First-principles data

| formula | space group | case | functional | (V − V0)/V0 [%] |
|---|---|---|---|---|
| HfZr2Ti2O10 | R3m | at 10 GPa | r2SCAN meta-GGA | -3.473 |
| ZnHg2SSe2 | P3m1 | at 3 GPa | r2SCAN meta-GGA | -3.631 |
| WPd2NiGe2 | P-4m2 | at 6 GPa | r2SCAN meta-GGA | -3.085 |
| trigonal AlRbSe2O8 | P-3m1, #164 | at 8 gigapascals | r2SCAN meta-GGA | -15.71 |
| hexagonal AlInV4C2 | P-6m2, #187 | at 9 gigapascals | r2SCAN meta-GGA | -4.511 |
| trigonal Co10WNb | P312, #149 | at 4.5 gigapascals | r2SCAN meta-GGA | -1.917 |
| trigonal Sn3V2Se10 | P-3m1, #164 | at 2 gigapascals | r²SCAN+D3(BJ) | -5.348 |
| beta-gallium(II) sulfide | P63/mmc, #194 | at 4 gigapascals | HSE06+D3 | -9.731 |
| gray arsenic | R-3m, #166 | at 1 gigapascals | r²SCAN+D3(BJ) | -2.862 |
| Bi2Te3-type indium(III) telluride | - | at 0.5 gigapascals | r²SCAN+D3(BJ) | -1.496 |
| tetragonal ReTa4 | I4/m, #87 | at 10 gigapascals | r2SCAN meta-GGA | -3.886 |
| tetragonal AlFeSc2C | P4/mmm, #123 | at 9 gigapascals | r2SCAN meta-GGA | -5.904 |